DFT results

PBEsol ΔSCF on r2SCAN+rVV10 geometries gives a surface Ru atom (bonded to 9 Ru, and to Ru of the adsorbate; level with the adsorbate-free surface's top heavy atom) beside the adsorbed product of the step RuO4 → RuO3* + O* on uncovered (0001) face of ruthenium (areal coverage of 0.99 per square nanometer) (remark: its lab check passed, but had no case like this; the product may have lower forms) a core-level Ru 3d5/2 binding energy (from the Fermi level, calibrated to one measured line) of 279.74 eV and a core-level Ru 3d5/2 binding-energy shift (relative to the substrate's own line) of -0.25 eV.